{"compound": "W₂TeMoO₁₂", "space_group": "No. 47", "method": "r2SCAN meta-GGA", "V/N [Å3/atom]": 13.5}
{"compound": "NbOBrI", "system": "nanosheet, under an in-plane biaxial strain of +1.5%", "method": "GGA-PBE", "elastic strain energy [meV atom⁻¹]": 3.228, "average in-plane stress (tensile positive) [N/m]": 1.022}